Within DFT-PBEsol, molybdenum diffusion along the coincidence-site-lattice interface between iridium (111) and titanium-terminated TiN(111) (coincidence-site match of 16:13 surface cells, θ = 13.9°, TiN strain 0.8%, 0.8%) (remark: the same calculation in r2SCAN missed its lab check; an idealized interface; metastable, as the host can rebuild around the defect) is found to have an E(Mo_Ir + V_Ir pair) − E(most stable Mo state there) of 1.51 eV.